Calculated properties

| formula | functional | remark | result |
|---|---|---|---|
| P-3m1 MgCl2(0001) on R-3m Ge4As2Te7(0001) | r2SCAN+rVV10 with HSE06 band edges | - | valence band discontinuity ΔE$_{v}$ (positive if higher in MgCl$_{2}$) -4.51 eV |
| HfB$_{2}$ (11-20)/Ba$_{2}$ZnBi$_{2}$ (110) Schottky contact | r2SCAN+rVV10 with HSE06 band edges | this method failed a lab check: a barrier's change between two metals on one substrate | n-type barrier height 0.0403 eV; p-type barrier height -0.00839 eV |
| Ru$_{2}$Si on top of ZnS (001) | r2SCAN with HSE06 band edges | this method failed a lab check: a barrier's change between two contacts on one III–V crystal; this method failed a lab check: a barrier's change between two nitrides or other such compounds on Si or Ge | n-type barrier height 1.41 eV; p-type barrier height 1.95 eV |
| Zr (0001) coating on MgF$_{2}$ (110) | r2SCAN+rVV10 | this method failed a lab check: a work of adhesion's change between two substrates | interface separation energy 1.05 J/m²; effective work of adhesion min(W$_{sep}$, 2γ_metal) 1.05 J/m²; angle of contact 117 ° |